Formula & Space group & Case & Theory & Computed electronic band gap [eV] \\
\hline
In2Al4As5Sb & P3m1 & -0.5% biaxial strain in the (0001) plane & DFT (r2SCAN) & 0.9 \\